Calculated properties

## the reaction SiHOC(CH3)(CHC(CH3)(O))* → acac* + SiH* on Rh(211), acac: acetylacetonate
optB88-vdW//rev-vdW-DF2 results
remark: the same calculation in rev-vdW-DF2 missed its lab check; a bond is so stretched that an adsorbate may be little more than its pieces
E_a from the adsorbed reactant: 0.25 eV

## SiFI₃(ads) → SiFI₂(ads) + I(ads) on Si-terminated Mo₃Si(110)
optB88-vdW//rev-vdW-DF2 results
remark: the same calculation in rev-vdW-DF2 missed its lab check; the barrier may be too low, as DFT didn't follow the whole path
E_a from the adsorbed reactant: 0.14 eV
transition-state energy relative to the gas-phase reactant: -2.22 eV

## the reaction CHCHC* → CHC* + CH* on Ru(10-15)
RPBE//rev-vdW-DF2 results
E_a from the adsorbed reactant: 1.31 eV

## Ir(CH₂CHCH₂)(CO)₃* → Ir(CO)₃* + CH₂CHCH₂* on Ir(111)
rev-vdW-DF2 results
remark: this method missed its lab check; a bond is so stretched that an adsorbate may be little more than its pieces; a ligand is bound by another atom than usual; it probably has a faster way to split
E_a from the adsorbed reactant: 0.57 eV

## the reaction cyclo[C(CHC)CCCHCHCH]* → cyclo[C(CC)CCCHCHCH]* + H* on Mo(321)
rev-vdW-DF2 results
remark: this method missed its lab check
E_a from the adsorbed reactant: 1.03 eV

## the reaction CH3CH2C* → CH3CHC* + H* on Si-terminated C49-TiSi2(021) (axes a < c < b)
r2SCAN+rVV10//rev-vdW-DF2 results
remark: the same calculation in rev-vdW-DF2 missed its lab check
E_a from the adsorbed reactant: 1.18 eV

## the reaction Al(dmap)Cl2* → Al(dmap)Cl* + Cl* on Al/Ni-terminated NiAl(110), dmap: 1-dimethylamino-2-propoxide
r2SCAN+rVV10//rev-vdW-DF2 results
remark: the same calculation in rev-vdW-DF2 missed its lab check; an adsorbate has partly split; the saddle has no imaginary mode on a rigid slab; the top lies below the separated reactants or products
E_a from the adsorbed reactant: 0.00 eV

## the reaction CCO* → C2* + O* on Ni(111)
RPBE//rev-vdW-DF2 results
E_a from the adsorbed reactant: 2.76 eV

## the reaction Cu(CH3CH(CH3)NC(CH3)NC(CH3)CH3)* → Cu* + CH3CH(CH3)NC(CH3)NC(CH3)CH3* on Cu(111)
rev-vdW-DF2 results
remark: this method missed its lab check
E_a from the adsorbed reactant: 1.14 eV

## reaction iPr-amd* → CH3CH(CH3)NC(CH3)NC(CH3)CH3* + H* on Co/Si-terminated CoSi(100), iPr-amd: N,N'-diisopropylacetamidinate
optB88-vdW//rev-vdW-DF2 results
remark: the same calculation in rev-vdW-DF2 missed its lab check
E_a from the adsorbed reactant: 0.97 eV

## Si₃H₈* → SiH₃SiHSiH₃* + H* on the Si-terminated (101̄1) surface of hexagonal MoSi₂
rev-vdW-DF2 results
remark: this method missed its lab check; the saddle is mainly another motion than the bond's breaking
E_a from the adsorbed reactant: 0.19 eV
transition-state energy relative to the gas-phase reactant: -0.33 eV

## the reaction Al(CH3CH(CH2)CH3)(dmap)* → Al(dmap)* + CH3CH(CH2)CH3* on Al-terminated θ-CuAl2(001), dmap: 1-dimethylamino-2-propoxide
RPBE//rev-vdW-DF2 results
E_a from the adsorbed reactant: 0.78 eV

## on-surface decomposition Al(CH₃CH(CH₂)CH₃)* → Al* + CH₃CH(CH₂)CH₃* over Al/Ir-terminated IrAl(110)
rev-vdW-DF2 results
remark: this method missed its lab check; a much lower path may exist
E_a from the adsorbed reactant: 1.55 eV

## CH₃CCH* dissociation to CH₂CCH* + H* on Si-terminated IrSi(011) (cell axes ordered b < a < c)
r2SCAN+rVV10//rev-vdW-DF2 results
remark: the same calculation in rev-vdW-DF2 missed its lab check
E_a from the adsorbed reactant: 1.04 eV
transition-state energy relative to the gas-phase reactant: -1.51 eV

## H-loss step CH₃C* → CH₂C* + H* on the ScSi(010) slab (Sc/Si-terminated, bulk cell edges c < a < b)
RPBE//rev-vdW-DF2 results
E_a from the adsorbed reactant: 0.87 eV

## the reaction AlH(CH3)2Cl* → Al(CH3)2Cl* + H* on Al-terminated Al3Ta(110)
RPBE//rev-vdW-DF2 results
E_a from the adsorbed reactant: 1.13 eV